Zn2TlNaF6 (No. 25), at 2.5 GPa by GGA-PBEsol -> lattice parameter a 4.018 Å, b-axis lattice constant 8.031 Å, c 4.029 Å, ρ 6.030 g/cc, mean nearest-neighbour distance 2.130 Å, minimum first-shell coordination distance d_min of Tl 2.835 Å
HfZrNi6 (P-6m2), +3% uniaxial strain along [11-20] by GGA-PBE -> lattice parameter a 5.297 Å, c 4.269 Å, ρ 9.763 g/cc, mean nearest-neighbour distance 2.530 Å, minimum first-shell coordination distance d_min of Ni 2.485 Å, longest Ni–neighbour distance in the first coordination sphere 2.942 Å
FeI2, sheet by GGA-PBEsol -> lattice parameter a 3.914 Å, mean nearest-neighbour distance 2.775 Å, thickness between the outermost atoms 3.220 Å
ordered W0.5Mo0.5S0.75Se1.25 (No. 156) by PBE+D3(BJ) -> lattice parameter a 3.228 Å, c 25.04 Å, ρ 7.718 g/cc, mean nearest-neighbour distance 2.479 Å
Sc2InGaO6 (R3), +1.5% uniaxial strain along [1-100] by r²SCAN -> lattice parameter a 5.338 Å, c 14.12 Å, ρ 5.355 g/cc, mean nearest-neighbour distance 2.022 Å, minimum first-shell coordination distance d_min of Ga 1.952 Å, longest Ga–neighbour distance in the first coordination sphere 2.112 Å
ordered InP0.875As0.125 (No. 8), -3% biaxial strain in the (010) plane by r²SCAN -> lattice parameter a 14.09 Å, b-axis lattice constant 8.579 Å, c 7.044 Å, ρ 5.008 g/cc, mean nearest-neighbour distance 2.518 Å, minimum first-shell coordination distance d_min of P 2.510 Å
GeSc2Se2Te2 (No. 44), -0.5% uniaxial strain along [010] by GGA-PBEsol -> lattice parameter a 5.598 Å, b-axis lattice constant 5.661 Å, c 11.13 Å, ρ 5.420 g/cc, mean nearest-neighbour distance 2.692 Å, minimum first-shell coordination distance d_min of Sc 2.607 Å
MgZn2O3 (Cmc21), -3% biaxial strain in the (001) plane by GGA-PBEsol -> lattice parameter a 3.164 Å, b-axis lattice constant 16.33 Å, c 5.338 Å, ρ 4.891 g/cc, mean nearest-neighbour distance 1.948 Å, minimum first-shell coordination distance d_min of Zn 1.955 Å
NiRb2C2O6 (No. 43) by PBE+U -> lattice parameter a 12.06 Å, b-axis lattice constant 17.97 Å, c 6.697 Å
SiC3 (No. 115) by GGA-PBEsol -> lattice parameter a 2.782 Å, c 4.097 Å, ρ 3.357 g/cc, mean nearest-neighbour distance 1.685 Å, minimum first-shell coordination distance d_min of C 1.637 Å, longest C–neighbour distance in the first coordination sphere 1.828 Å
GaBP2 (R3m) by GGA-PBEsol -> lattice parameter a 3.509 Å, c 17.59 Å, ρ 3.785 g/cc, mean nearest-neighbour distance 2.068 Å
GeBi2Sb2Te7 (No. 156) by rev-vdW-DF2 -> lattice parameter a 4.346 Å, c 23.83 Å, ρ 6.933 g/cc, mean nearest-neighbour distance 3.055 Å
Cs2ZrCl6 (Fm-3m) by GGA-PBEsol -> lattice parameter a 10.41 Å, ρ 3.352 g/cc, mean nearest-neighbour distance 2.733 Å [experimental value: a = 10.43 Å (K2PtCl6 type (J1_1)), density = 3.33 g/cm³ (cubic)]
NbTa5N3 (No. 8), +2% biaxial strain in the (001) plane by r²SCAN -> lattice parameter a 5.396 Å, b-axis lattice constant 9.374 Å, c 4.865 Å, ρ 14.03 g/cc, mean nearest-neighbour distance 2.165 Å, minimum first-shell coordination distance d_min of Ta 2.155 Å
ZnMnOS (No. 156), -2.25% uniaxial strain along [0001] by GGA-PBE -> lattice parameter a 3.672 Å, c 5.687 Å, ρ 4.211 g/cc, mean nearest-neighbour distance 2.108 Å, minimum first-shell coordination distance d_min of Mn 2.156 Å, longest Mn–neighbour distance in the first coordination sphere 2.156 Å
Ti2O3 (R-3m), at 1.5 GPa by GGA-PBE -> lattice parameter a 6.244 Å, c 9.694 Å, ρ 2.188 g/cc, mean nearest-neighbour distance 1.816 Å, minimum first-shell coordination distance d_min of Ti 1.816 Å, longest Ti–neighbour distance in the first coordination sphere 1.816 Å [experimental value: Ti2O3 (trigonal, R-3c) at ambient pressure: density = 4.6 g/cm³]
Cr2Nd2GeS8 (No. 36) by GGA-PBE -> lattice parameter a 18.27 Å, b-axis lattice constant 5.772 Å, c 10.48 Å
ordered Ga0.875Al0.125N (No. 8), -0.5% uniaxial strain along [010] by GGA-PBE -> lattice parameter a 10.45 Å, b-axis lattice constant 6.381 Å, c 5.563 Å, ρ 5.616 g/cc, mean nearest-neighbour distance 1.944 Å, minimum first-shell coordination distance d_min of N 1.906 Å
AlBP2 (No. 12), +2% uniaxial strain along [010] by rev-vdW-DF2 -> lattice parameter a 24.02 Å, b-axis lattice constant 3.446 Å, c 6.009 Å, ρ 2.701 g/cc, mean nearest-neighbour distance 2.043 Å, minimum first-shell coordination distance d_min of B 1.765 Å
LiNbO3-type magnesium metasilicate, +3% uniaxial strain along [0001] by GGA-PBE -> lattice parameter a 4.856 Å, c 12.95 Å, ρ 3.784 g/cc, mean nearest-neighbour distance 1.819 Å, minimum first-shell coordination distance d_min of Mg 2.019 Å, longest Mg–neighbour distance in the first coordination sphere 2.123 Å [experimental value: unstrained MgSiO3 (phase not stated): density = 3.19 g/cm³ (monoclinic)]
ZnRu2Sr6O12 (No. 12), +2.4% biaxial strain in the (001) plane by GGA-PBEsol -> lattice parameter a 16.82 Å, b-axis lattice constant 5.605 Å, c 6.805 Å, ρ 5.593 g/cc, mean nearest-neighbour distance 2.085 Å, minimum first-shell coordination distance d_min of Sr 2.380 Å
Ni3Li2SbO8 (No. 166), +3% biaxial strain in the (0001) plane by GGA-PBEsol -> lattice parameter a 5.954 Å, c 14.31 Å, ρ 4.985 g/cc, mean nearest-neighbour distance 1.976 Å, minimum first-shell coordination distance d_min of Sb 2.007 Å, longest Sb–neighbour distance in the first coordination sphere 2.007 Å
ordered Ta0.5Nb0.5N (No. 174), -0.8% biaxial strain in the (0001) plane by GGA-PBEsol -> lattice parameter a 5.149 Å, c 5.810 Å, ρ 11.27 g/cc, mean nearest-neighbour distance 2.064 Å, minimum first-shell coordination distance d_min of Ta 2.021 Å, longest Ta–neighbour distance in the first coordination sphere 2.144 Å
Pd3Mn4YO12 (No. 204) by PBE+U -> lattice parameter a 7.527 Å